First-principles data

Compound & Symmetry & System & Method & Remark & Result \\
\hline
TiTaCr$_4$ & F$\bar{4}$3m, #216 & substitutional Hf on the Ti site, 1 out of 4 & r2SCAN+rVV10 & - & electronic DOS in a window of about ±0.4 eV centered on the Fermi energy 0.651 states/eV per atom \\
Nb$_4$SnC$_2$S & P$\bar{6}$m2, #187 & neutral C-on-S antisite defect, 32-atom supercell & HSEsol & - & electronic DOS in a window of about ±0.4 eV centered on the Fermi energy 0.359 states/eV per atom \\
spinel Mg$_2$VO$_4$ & - & substitutional As on the O site, 1 out of 16 & PBEsol+U & - & electronic DOS in a window of about ±0.4 eV centered on the Fermi energy 0.046 states/eV per atom; DOS spin polarization near E$_F$ 29.51 %; net spin magnetisation per cell 3 μ_B; max. atomic spin moment m$_s$ 1.008 μ_B \\
4Hb-TaS2 & P63/mmc & Sn substituting for Ta (site 2 of 2), 1 in 12 & r2SCAN+D3(BJ) & - & electronic DOS in a window of about ±0.4 eV centered on the Fermi energy 0.495 states/eV per atom \\
TaGe$_2$ & P3$_2$12, #153 & neutral Ta vacancy, 27-atom supercell & optB88-vdW & - & electronic DOS in a window of about ±0.4 eV centered on the Fermi energy 0.344 states/eV per atom \\
Co$_4$InS$_8$ & F$\bar{4}$3m, #216 & neutral In-on-S antisite defect (4-fold site), 26-atom supercell & HSE & - & electronic DOS in a window of about ±0.4 eV centered on the Fermi energy 0.110 states/eV per atom \\
RuRh6Pd & P4/mmm & - & v2-sregTM & - & electronic DOS in a window of about ±0.4 eV centered on the Fermi energy 1.251 states/eV per atom \\
Sc$_{10}$Ga$_3$As$_3$ & P$\bar{6}$2m, #189 & substitutional Zn on the Ga site, 1 out of 6 & LDA & - & electronic DOS in a window of about ±0.4 eV centered on the Fermi energy 0.834 states/eV per atom \\
Pt$_2$Si$_3$ & P6$_3$/mmc, #194 & substitutional Na on the Si site (6-fold site), 1 out of 18 & r²SCAN & - & electronic DOS in a window of about ±0.4 eV centered on the Fermi energy 0.283 states/eV per atom \\
Y$_4$ZnGa$_3$ & Pmm2, #25 & - & BEEF-vdW & - & electronic DOS in a window of about ±0.4 eV centered on the Fermi energy 0.993 states/eV per atom \\
Ca2Pd4InSb3 & P-4m2 & - & HSE & - & electronic DOS in a window of about ±0.4 eV centered on the Fermi energy 0.407 states/eV per atom \\
Rh$_3$Cu & C2/m, #12 & neutral Rh vacancy (site 2 of 3), 32-atom supercell & HSE & - & electronic DOS in a window of about ±0.4 eV centered on the Fermi energy 0.852 states/eV per atom \\
HfTi2RuO8 & Pmmm & V substituting for Ti (site 2 of 2), 1 in 6 & r2SCAN+rVV10 & not the ground state & electronic DOS in a window of about ±0.4 eV centered on the Fermi energy 0.144 states/eV per atom; DOS spin polarization near E$_F$ -59.25 %; net spin magnetisation per cell 7 μ_B; max. atomic spin moment m$_s$ 1.254 μ_B \\
delta′-NbN & P6$_3$/mmc, #194 & substitutional F on the N site, 1 out of 18 & SOGGA & - & electronic DOS in a window of about ±0.4 eV centered on the Fermi energy 0.255 states/eV per atom \\
4H-NbSe2 & P-6m2 & Si substituting for Se (site 4 of 4), 12.5% Si & MS-B86bl & - & electronic DOS in a window of about ±0.4 eV centered on the Fermi energy 0.611 states/eV per atom \\
Ti$_2$GaC MAX phase & P6$_3$/mmc, #194 & substitutional Bi on the Ti site, 1 out of 16 & HSE & - & electronic DOS in a window of about ±0.4 eV centered on the Fermi energy 0.279 states/eV per atom \\
RuSn$_2$ & I4/mcm, #140 & substitutional Pb on the Ru site, 1 out of 8 & LAK & - & electronic DOS in a window of about ±0.4 eV centered on the Fermi energy 0.414 states/eV per atom \\
MgPt3 & Cmmm & - & BEEF-vdW & - & electronic DOS in a window of about ±0.4 eV centered on the Fermi energy 0.668 states/eV per atom \\
Ba$_3$Sr$_3$Ca & P6$_3$/m, #176 & - & r²SCAN & - & electronic DOS in a window of about ±0.4 eV centered on the Fermi energy 1.480 states/eV per atom \\
Ba$_2$Au$_4$AgSi$_3$ & C222, #21 & substitutional Zn on the Si site (5-fold site), 1 out of 9 & HSE & - & electronic DOS in a window of about ±0.4 eV centered on the Fermi energy 0.295 states/eV per atom \\
RuCu3Zn4 & P4/mmm & neutral Zn vacancy, 32-atom cell & AM05 & - & electronic DOS in a window of about ±0.4 eV centered on the Fermi energy 0.369 states/eV per atom \\
SrAu2Ag2 & I4/mmm & Pd substituting for Ag, 1 in 10 & GGA-PBEsol & - & electronic DOS in a window of about ±0.4 eV centered on the Fermi energy 0.320 states/eV per atom \\
Hf4N5 & I4/m & C substituting for N (4-fold site), 1 in 20 & r2SCAN+SOC & - & electronic DOS in a window of about ±0.4 eV centered on the Fermi energy 0.167 states/eV per atom \\
Cu3AlTe4 & P-43m & Ga substituting for Al, 1 in 4 & GGA-PBEsol & - & electronic DOS in a window of about ±0.4 eV centered on the Fermi energy 0.423 states/eV per atom \\